Crystal; Space group; Functional; Result; experimental value
Ta₂WB₅; Cmcm; PBE; "density 13.06 g/cm³; energy above competing phases 5 meV/atom; cohesive energy 7.58 eV/atom; states at Fermi level 0.31 per eV per atom"; -
Sc₃C₂Cl; P3̄m1; r2SCAN; calculated band gap 0.8 eV; -
ordered Cs₀.₅K₀.₅Au; Fm3̄m; r2SCAN+rVV10; "density 7.05 g/cm³; cohesive energy 2.57 eV/atom"; -
Y₂Ni₂I; P6₃/mmc; r2SCAN+rVV10; energy of formation -0.7 eV per atom; -
LuTaO₄; I4₁/a; PBE; net moment 0.0 μB per atom; -
Li₂CuN; P6/mmm; HSE06; volume 11 Å³ per atom; -
zinc-blende Ge₀.₅Si₀.₅; F4̄3m; HSE06; calculated band gap 1.1 eV; Ge0.5Si0.5 (alloy, amorphous): optical gap = 1.45 eV (film, hydrogenated a-Si,Ge:H, about 50 at.% Ge, glow discharge, Tauc plot)
Li₂BN₂; Immm; r2SCAN; net moment 0.0 μB per atom; -